crystal, space group, case, functional, remark, result
Hf2TiVO8, No. 10, "neutral vanadium on the Hf site, 24-atom cell", HSE06, -, theoretical HOMO-LUMO gap 2.613 eV; total spin moment m_s of the cell 3 μ_B; largest single-site spin moment (m_max) 1.034 μ_B
(10-11) As3P surface, No. 166, 5.4 Å film, PBEsol, -, mean distance to the closest neighbouring atom 2.369 angstrom; separation of the film's two opposite outermost atomic planes 2.441 angstrom; smallest interatomic separation 2.341 angstrom
CuAsS, -, "(001) film, about 11 Å thick, with Bi for the outermost As", PBE, -, E_vac − E_F 4.23 eV
MgSnO3, R32, -, SevenNet-0 (machine-learned potential), -, volume per atom 11.7 Å^3/atom
rutile WO2, P42/mnm, "(001) surface, 5.4 Å film", PBE, -, DOS near E_F (about ±0.2 eV) 0.189 states/eV per atom
NaSnSb, No. 186, "Si dopant on a Sb site (Si_Sb), 1 in 8", r2SCAN, -, a-axis lattice constant 4.320 angstrom; unit-cell edge length c 11.48 angstrom; average nearest-neighbor distance at the 7-coordinate dopant site 2.975 angstrom; ΔV/V (per-atom volumes) -2.797 %
HfIr3, No. 221, "neutral Hf vacancy (V_Hf), 32-atom cell", PBEsol, -, DOS near E_F (about ±0.4 eV) 0.869 states/eV per atom
AlGaAs2, Cm, "(010) surface, 6.0 Å film", HSE06@PBE, -, theoretical direct band gap 1.589 eV
KMo3Te3, P63/m, "(0001) surface, 9.1 Å film", PBEsol, -, ionization energy 4.41 eV
NiIn2, No. 140, -, SevenNet-l3i5 (machine-learned potential), -, volume per atom 18.7 Å^3/atom
thortveitite (Sc2Si2O7), C2/m, "(110) surface, 5.1 Å film", PBEsol, doubtful: it includes the strain energy of another functional's geometry, surface energy 1.19 J/m2
zirconium nitride fluoride (ZrNF), No. 216, "(110) surface plane, 7.3 Å film", PBE, -, E_vac − E_CBM 1.97 eV
Mg3Lu, -, "(111) surface slab, about 10 Å thick, with Li for the outermost Lu", LDA, -, E_vac − E_F 3.69 eV
Ti3Sn, No. 63, -, PET-OMAD-S (machine-learned potential), -, heat of formation -0.35 eV per atom
PbMg2S3O12, P63/m, -, PBE, -, a-axis lattice constant 8.621 angstrom; unit-cell edge length c 7.661 angstrom
BiSbSeTe2, No. 6, -, rev-vdW-DF2, -, theoretical HOMO-LUMO gap 0.145 eV
Al2CS, No. 156, "Si dopant on an Al site (Si_Al) (4-fold site), 1 in 18", LDA, doubtful: it includes the strain energy of another functional's geometry, substitution energy 2.33 eV
TiNbSi4, No. 22, "Zr dopant on a Ti site (Zr_Ti), 1 in 6", PBEsol, -, DOS near E_F (about ±0.4 eV) 0.270 states/eV per atom
InAlTe2, No. 187, -, GW (G₀W₀@PBE), -, theoretical band gap E_g 0.98 eV
WMoO6, No. 129, "vanadium dopant on a Mo site, 1 in 4", r2SCAN, doubtful, theoretical maximum bandgap in the neighbourhood of the Fermi energy 0.337 eV
(010) BaAu2PbO4 surface, No. 12, 3.8 Å film, MACE-MPA-0 (machine-learned potential), -, surface energy 0.30 J/m2
SnSiC2, I-42d, -, PET-OMat-S (machine-learned potential), -, Voigt–Reuss–Hill shear modulus 122.2 GPa; VRH-averaged elastic modulus E 292.6 GPa; elastic tensor component C11 275.7 GPa; elastic tensor component C12 103.1 GPa; elastic tensor component C13 106.2 GPa; elastic tensor component C33 267.9 GPa
niobium(IV) selenide (NbSe2), No. 194, "two-dimensional crystal, 2 layers", PBE+D3(BJ), doubtful, E_vac − E_F 5.54 eV
HfZr3C4, Pm-3m, "neutral Zr vacancy, 32-atom cell, from the pure elements", r2SCAN, -, formation energy 9.46 eV